La2MnRu2 (#71) by r2SCAN + spin-orbit coupling => anisotropy constant K 0.68 MJ/m³, MAE 0.46 meV per magnetic atom
Mn2RhS4 (Imma) by r2SCAN => magnetic moment per atom 0.00 μB per atom
Ni4Cu (#71) by r2SCAN => ωp 6.17 eV, Fermi-surface rms average of vF 4.02 ×10⁵ m/s, product of resistivity and mean free path 7.40 ×10⁻¹⁶ Ω m², minimum plasma energy ħω_p 5.87 eV, largest principal plasma frequency 6.66 eV, ρλ product along the best axis 5.77 ×10⁻¹⁶ Ω m²
Eu3Ir2H12 (P-3m1) by r2SCAN => V/N 11.2 Å³ per atom
Hf3RhIr2Al3 (#189) by r2SCAN => absorption cross section per particle volume (C_abs/V) for a small sphere immersed in water, 400 to 700 nm 12 μm²/μm³, absorption cross section per particle volume (C_abs/V) for a small sphere immersed in water, 700 to 1350 nm 6.3 μm²/μm³
Nb4InC2As (#187) by r2SCAN => product of resistivity and electron mean free path along the least favourable axis 36.2 ×10⁻¹⁶ Ω m²
Cu13As2 (#2) by r2SCAN => ⟨q_Bader⟩(Cu) 0.06 e, ⟨q_Bader⟩(As) -0.39 e
Sr3MgSi2O8 (#15) by r2SCAN => ΔE(VB1–VB2) 0.00 eV
Zr(Se2O5)(SeO4) (#9) by r2SCAN => V/N 15.9 Å³ per atom
RbBa2Bi3O9 (P-3m1) by r2SCAN => V/N 16.1 Å³ per atom
BaMgS2 (#62) by r2SCAN+rVV10 shifted to the HSE06 gap => direct optical absorption onset E_onset at 1 μm⁻¹ 4.10 eV, calculated onset energy in excess of the band gap Eg 0.77 eV, direct optical absorption onset E_onset at 10 μm⁻¹ 4.86 eV, α at 589 nm (direct transitions only) 0.00 per μm, ideal solar cell efficiency η (thickness L = 0.5 μm, direct absorption) 0.2 %
Y2Ni2Al3 (#12) by r2SCAN => V/N 18.0 Å³ per atom